Simulation summary

crystal & case & theory & remark & result \\
\hline
bare Al(100) following fluorine adsorption, 6.3 × 10¹⁴ cm⁻² F added & 1.27 nm² surface cell & r²SCAN+rVV10 & a rebuilt layer, which a real surface needn't reach; from a provisional projection & mean ICOHP for F-Al pairs where the added F binds to 2 Al -4.92 eV; ICOBI_avg (F–Al) for added F with 2 F–Al bonds 0.37 \\
AlN(10-10), with one OH on each top Al and one H on each top N, after adsorbing 6.5 HF per nm² & 0.93 nm² surface cell & r²SCAN+rVV10 & a rebuilt layer, which a real surface needn't reach; from a provisional projection; the starting surface has a lower form & mean ICOHP for F-Al pairs where the added F binds to 1 Al -6.92 eV; ICOBI_avg (F–Al) for added F with 1 F–Al bonds 0.53 \\